* Pb2SSe [P4/mmm], +2% [001] uniaxial strain: LAK strain energy 3.624 meV atom⁻¹, uniaxial stress (tension positive) 1.914 GPa
* In3AsSb2 [I4/mmm], (001) in-plane biaxial strain of -1.5%: SevenNet-0 (machine-learned potential) strain energy 4.316 meV atom⁻¹, mean in-plane stress (negative in compression) -1.723 GPa
* CdZn4S5 [P3m1], +1% biaxial strain in the (0001) plane: Stillinger-Weber (force field) strain energy 1.701 meV atom⁻¹, mean in-plane stress (negative in compression) 1.350 GPa
* BiCuSeO [P4/nmm], +0.8% uniaxial strain along [100]: PET-MAD-S 1.6 (machine-learned potential) strain energy 0.297 meV atom⁻¹, uniaxial stress (tension positive) 0.711 GPa
* A15 Mo3Ga, (110) in-plane biaxial strain of +2.4%: PET-OMAD-S (machine-learned potential) strain energy 20.73 meV atom⁻¹, mean in-plane stress (negative in compression) 9.134 GPa
* In2PbP2 [Cmcm], +0.8% [100] uniaxial strain: PBEsol strain energy 0.515 meV atom⁻¹, uniaxial stress (tension positive) 0.950 GPa
* Ni4GeSi3 [Pm], applied [100]–[001] shear of +0.75%: GFN1-xTB (tight binding) (remark: doubtful: it relaxed to a cell whose proportions differ from the given one's by over 8%) strain energy 0.102 meV atom⁻¹, τ_shear 0.279 GPa
* ferroelectric LiNbO3 [R3c], +2.4% biaxial strain in the (10-10) plane: PBEsol strain energy 8.152 meV atom⁻¹, mean in-plane stress (negative in compression) 5.360 GPa